DFT results

Q: What does ωB97M-V/SMD//B3LYP-D4 give for breaking of the Ge–O bond of cluster Ge(GeH3)2(OH)–OGeH3 (model of the native oxide on germanium) by HF2⁻ ions in water (3 further explicit waters, etchant at 1 mol/L, associative path) (remark: this method missed its lab check; no saddle was found, so a constrained structure stands in for it)?
A: The relative electronic energy of TS2 (Ge-O scission, separated reactants as zero) is -32.1 kJ mol⁻¹.

Task: estimate the HSE06 hybrid DFT result for interstitial In atom in the vicinity of the a-HfO2/a-InGaZn4O7 interface (6.8 Å into the amorphous InGaZn4O7 from interface 1, bonded to 5 O at charge +3) (remark: one site in one model; the defect moves or rebonds away from this site).
Answer: net magnetic moment (spin only) in charge state +3 0.00 Bohr magnetons, nearest-neighbor distance of the In atom, to O, charge state +3 2.077 angstrom and q_IAO(In), charge state +3 1.19 e

Task: estimate the r²SCAN+rVV10 result for the reaction N-ZrCl(NH2)2* + NH3 → N-Zr(NH2)3* + HCl (co-reactant's ligand exchange; following N-H* + ZrCl4 → N-ZrCl3* + HCl and then N-ZrCl3* + NH3 → N-ZrCl2(NH2)* + HCl and then N-ZrCl2(NH2)* + NH3 → N-ZrCl(NH2)2* + HCl; the grafted Zr is bonded to one N and three NH2 of the surface) on β-Si3N4(0001) terminated with 6.0 NH2 and 6.0 NH groups per nm² (1.50 nm² cell).
Answer: outward dipole moment change Δμ per cell after the reaction step, relative to the surface before it, excluding any gas-phase product 0.60 e Å

Q: What does r²SCAN on HSE06 geometries give for Cr on La's site in hexagonal La2O3 (P-3m1) (charge 0, spin 3/2, about Cs symmetry, nucleus: Cr with 4 O at 1.86 to 1.94 Å, part of the defect and with the most spin) (remark: not checked against measurements)?
A: The ⁵³Cr quadrupolar coupling constant CQ is -22.1 MHz.

Task: estimate the HSE06 hybrid DFT result for the Ti_{Al}–O_{N} center in aluminum nitride (AlN) (charge +1, spin 1/2, about Cs symmetry, nucleus: O with 3 Al at 1.90 to 1.93 Å and 1 Ti at 2.10 Å, part of the defect, 2.1 Å from the atom with the most spin).
Answer: ¹⁷O HFC principal value Aii (lowest in magnitude) 2.99 MHz, principal component of A(¹⁷O) with the second-largest magnitude 3.29 MHz, largest-magnitude principal value of the ¹⁷O hyperfine tensor -6.96 MHz and core spin-polarisation contribution to A_iso(¹⁷O) 1.24 MHz

Task: estimate the LAK on r²SCAN geometries result for a Ga atom (bonded to 4 O; 3.53 Å from the defect) at an O vacancy (charge +2; the missing O was bonded to 1 In, 2 Ga and 1 Zn; nearest metals In at 2.3 Å, Ga at 2.3 Å, Ga at 2.4 Å, Zn at 2.9 Å and Ga at 3.0 Å) in amorphous In-Ga-Zn oxide (In:Ga:Zn = 3:2:1) (remark: such values missed their lab check; a learned potential made the glass).
Answer: ⁷¹Ga C_Q 11.8 MHz

Q: What does PW6B95-D3(BJ)//ωB97X-D3(BJ) give for the gas-phase protolysis RuH(O)F3 + H2 → RuH2(O)F2 + HF (remark: the same calculation in ωB97M-V missed its lab check on transition metals' reaction enthalpies; a species has a lower, rearranged form)?
A: The ΔHr(T = 298 K) is -45.7 kJ mol⁻¹.

Q: What does rev-vdW-DF2 give for the CH3CH2I* → CH2CH2I* + H* step on ruthenium(0001) carrying 1.9 preadsorbed 1,3-cyclohexadiene (chd) molecules per nm² (1.59 nm² cell, chd: 1,3-cyclohexadiene) (remark: this method missed its lab check on clean surfaces' barriers; only an estimate, as no saddle converged; a reactant or product has no intact minimum; further bonds break past the saddle)?
A: The ETS − EIS, with the adsorbed reactant as initial state is 0.98 eV.

Q: What does HSE06 on r²SCAN geometries give for a Zn atom (neighbours O at 1.89, 1.89 and 2.12 Å; H at 1.65 Å; nearest metal Ga at 2.89 Å; 1.65 Å from the defect) at an O vacancy holding one H (charge 0; as H on metal; the missing O was bonded to 2 Ga and 1 Zn; nearest metals Ga at 1.7 Å, Ga at 1.8 Å, Zn at 2.0 Å, Zn at 3.8 Å and In at 3.8 Å) in am-InGaZnO4 (remark: not checked against measurements; a learned potential made the glass; it may ionize in a larger cell; the isotropic part lacks core polarization; this form is never the stable one in HSE06)?
A: The ⁶⁷Zn isotropic hyperfine parameter A_iso is 37.8 MHz, the smallest-magnitude principal component of the zinc-67 hyperfine interaction is 33.1 MHz, the principal value of A(⁶⁷Zn) with the second-largest magnitude is 34.7 MHz and the ⁶⁷Zn hyperfine coupling Azz (largest-magnitude principal value) is 45.6 MHz.

Task: estimate the r²SCAN+rVV10 result for TDMAS adsorption on bare Cu(100) (coverage 0.99 per nm², intact) (remark: this method missed its lab check).
Answer: adsorption energy E_ads (negative = exothermic) -1.40 eV

Q: What does PBEsol on HSE06 geometries give for the Te_{Si}–Bi_{Si} center in silicon (Si) (charge 0, spin 1/2, about C3v symmetry, nucleus: Si with 4 Si at 2.35 to 2.36 Å, 5.72 Å from the atom with the most spin, mean of 6 alike) (remark: probably depends on the cell's size)?
A: The spin density integrated over the atom's Voronoi cell is 0.006 electrons.

Q: What does PBEsol ΔSCF on HSE06 geometries give for an O atom (bonded to 2 Si at 1.62 to 1.63 Å with an angle of 143°; 4.3 Å from the defect's centre; 0.6 Å into the amorphous SiO2 from the interface) at a Si vacancy with added 2 H (charge 0; 3.4 Å into the Si from the interface) in a stack of SiO2 on Si(001) (model 3) (remark: atoms' shifts narrowly missed their lab check; one small model of the interface)?
A: The O 1s core-level shift (CLS) referenced to the same atom in the defect-free cell is -0.02 eV, the initial-state term of ΔEB(O 1s) relative to the same atom in the defect-free model is 0.00 eV and the final-state component of the O 1s CLS vs. the same atom in the defect-free cell is -0.02 eV.